Formula & Space group & System & Method & Remark & ΔEf [eV] \\
\hline
rock-salt ZrN & Fm3̄m & neutral V_Zr, 54-atom cell, N-rich & DFT (r2SCAN) & doubtful & -1.18 \\
LuNi2B2C & I4/mmm & neutral C interstitial, 30-atom cell, from the pure elements & DFT (r2SCAN) & doubtful: it includes the strain energy of another functional's geometry & 2.50 \\
SnSi₇C₆Ge₂ & Pm & neutral V_C (site 5 of 6), 32-atom cell, from the pure elements & PET-OMAD-S (machine-learned potential) & - & 2.39 \\
GaB₄P₅ & Cm & neutral P_B (site 4 of 4), 30-atom cell, from the pure elements & DFT-PBE & doubtful: it includes the strain energy of another functional's geometry & 3.17 \\
Ag3Zn & Pm-3m & neutral Ag vacancy, 32-atom cell, Ag-rich & revPBE+D3(BJ) & doubtful: it includes the strain energy of another functional's geometry & 1.32 \\
GaAl2Sb3 & P3m1 & neutral Ga vacancy, 24-atom cell, from the pure elements & SevenNet-l3i5 (machine-learned potential) & - & 1.14 \\
In2Al2Se3Te3 & - & neutral Te-on-In antisite (5-fold site) in a sheet, 20-atom cell, from the pure elements & DFT-PBEsol & doubtful: it includes the strain energy of another functional's geometry & 1.28 \\
Ga₃P₂As & P3m1 & neutral V_Ga (next to 4 P), 24-atom cell, from the pure elements & DFT (r2SCAN) & - & 4.48 \\